Mo(110), with half a layer of O in threefold hollows (2×1), surface Mo atom (bonded to O and 10 Mo, and to Cl of the adsorbate; 1.1 Å below the adsorbate-free surface's top heavy atom; one of 3 alike) beside intact adsorbed WCl5, coverage 0.89 per nm² by r²SCAN ΔSCF on r²SCAN+rVV10 geometries (remark: its lab check passed, but had no case like this; partly dissociated, with a bond stretched by over 18%; at best metastable, as a reacted form is lower) -> initial-state Mo 3d5/2 chemical shift referenced to the substrate signal 0.32 eV